Formula  Space group  System  Method  Remark  Energy per atom referenced to the Immm atomic arrangement [meV/atom]
ordered Sn0.75Si0.25O2  Pmm2, orthorhombic  -  HSEsol  doubtful: it includes the strain energy of another functional's geometry  23.28
Li2CuO2  C2/c, monoclinic  -  revPBE  doubtful: it includes the strain energy of another functional's geometry  140.3
Bi2TaSbO8  Pmmm, orthorhombic  -  SCAN  doubtful: it includes the strain energy of another functional's geometry  -19.11
Hf3SiO8  Immm, orthorhombic  Imm2 order  SevenNet-0 (machine-learned potential)  -  0.000
Mg2ZnO3  C2/c, monoclinic  -  DFT (PBE)  -  -0.341
ordered Ge0.25Si0.75O2  Cmmm, orthorhombic  -  DFT (PBEsol)  -  -2.745
Li2PdO2  C2/c, monoclinic  -  DFT (r2SCAN)  doubtful: it includes the strain energy of another functional's geometry  340.1
ZrTi2N3  C2/m, monoclinic  C2/m order  LAK  doubtful: it includes the strain energy of another functional's geometry  -5.096
HfSnSi2O8  Cmmm, orthorhombic  -  PET-MAD-S 1.6+D3(BJ) (machine-learned potential)  -  0.641
TiV3O8  Cmmm, orthorhombic  -  SevenNet-0 (machine-learned potential)  -  -0.957
ordered Sn0.75Ge0.25O2  Pmm2, orthorhombic  -  MACE-MPA-0 (machine-learned potential)  -  6.038
Sc2GaN3  C2/c, monoclinic  -  DFT (LDA)  doubtful: it includes the strain energy of another functional's geometry  3.521
ordered Sn0.25Si0.75O2  Pmmm, orthorhombic  -  DFT (PBE)  -  46.61
Ge3SiO8  Cmmm  -  DFT (PBE)  -  -2.671
ordered Hf0.75Ti0.25O2  Pmmm, orthorhombic  -  LAK  doubtful: it includes the strain energy of another functional's geometry  9.718
SnGeSi2O8  Cmmm, orthorhombic  -  rigid-ion Morse (force field)  -  -6.799